Calculated properties

Crystal; Case; Theory; Remark; d_min(H_ads···Al_surf), nonbonded [Å]; Largest change in Cl-H bond length on adsorption [Å]
HCl adsorption complex on clean Al(111); intact molecule, surface coverage 0.91 nm^-2; r²SCAN+rVV10; at best metastable, as a reacted form is lower in r2SCAN+rVV10; 2.92; 0.021